Computed values

crystal & space group & case & observed & theory & result \\
\hline
Ge$_{2}$C$_{3}$ & C2/m & at the lattice parameters of Si$_{2}$C$_{3}$ & - & DFT (PBEsol) & strong optical absorption onset E$_{onset}$ at 10 μm⁻¹ 2.516 eV; spectral reflectance at 589 nm 33.85 %; refractive index at a wavelength of 589 nm 3.764; optical extinction coefficient at a wavelength of 589 nm 0.257; refractive index at a wavelength of 193 nm 3.056; optical extinction coefficient at a wavelength of 193 nm 2.438 \\
cubic barium titanate & - & - & BaTiO3 (P4mm): electron mass 6.5 m_e & r2SCAN meta-GGA & electron band mass 0.64 m_e \\
Pd2Al & C2/m & - & - & PET-OMat-S (machine-learned potential) & bulk modulus B$_{0}$ 154 GPa \\
V$_{4}$ZnC$_{2}$As & P$\bar{6}$m2 & -1.5% [11$\bar{2}$0] uniaxial strain & - & PET-MAD-S 1.6 (machine-learned potential) & volume 11.7 Å³/atom \\
ordered Sr$_{0.75}$Ca$_{0.25}$O & Pm$\bar{3}$m & - & - & r2SCAN meta-GGA & volume 16.5 Å³/atom \\
Pt$_{3}$Au$_{7}$ & Amm2 & at the lattice parameters of Pt$_{3}$Pd$_{7}$ & - & r2SCAN meta-GGA & electronic DOS in a window of about ±0.2 eV centered on the Fermi energy 0.396 states/eV per atom \\
VNi$_{2}$Si & P2$_{1}$/m & at a pressure of 20 GPa & - & DFT (PBEsol) & volume 10.5 Å³/atom \\
Cu4Sb4Se3STe4 & Pm & -1% biaxial strain in the (001) plane & - & optB88-vdW & calculated band gap 0.45 eV \\
HfSiO4 & I41/amd & -0.75% uniaxial strain along [110] & unstrained HfSiO4 (amorphous): band gap 6.0 eV & r2SCAN meta-GGA & calculated band gap 6.02 eV \\
K3TeO3F3 & R3 & -3% biaxial strain in the (0001) plane & - & r2SCAN meta-GGA & volume 16.8 Å³/atom \\
ordered Cs$_{2}$Rb$_{2}$Zn$_{0.5}$Hg$_{0.5}$Bi$_{2}$ & C2/m & - & - & HSE06 hybrid DFT & calculated direct band gap 0.849 eV \\
NpFe2Si2 & I4/mmm & - & - & LDA (VWN) & calculated band gap 0.00 eV \\
TaSi2 & Cmcm & - & - & DFT-LDA & electronic DOS in a window of about ±0.2 eV centered on the Fermi energy 0.409 states/eV per atom \\
Sc2MnAgC & P4/mmm & - & - & BLYP & ΔE$_{f}$ -0.46 eV per atom \\
ordered Hf$_{0.5}$Zr$_{0.5}$Co$_{2}$ & F$\bar{4}$3m & - & - & HSE06 hybrid DFT & ΔE$_{f}$ 0.23 eV per atom \\
Ti2TaMoCu2 & #99 & - & - & vdW-DF3-opt1 & volume 14.7 Å³/atom \\